1. tetragonal Cu8Sn (I4/mmm, #139), (001) face, 5.6 Å film: PBEsol electronic density of states near the Fermi level (within about 0.2 eV) 0.380 states/eV per atom
2. tetragonal TaNb4Ge3 (I4/mcm, #140), (100) face, 10.1 Å film: HSE06 electronic density of states near the Fermi level (within about 0.2 eV) 0.612 states/eV per atom
3. tetragonal SrIrCoSi2 (I-4m2, #119), (100) face, 4.0 Å film: PBEsol electronic density of states near the Fermi level (within about 0.2 eV) 0.948 states/eV per atom
4. hexagonal Mg3Y3CuGe2 (P-62m, #189): PBEsol (remark: doubtful) electronic density of states near the Fermi level (within about 0.2 eV) 0.287 states/eV per atom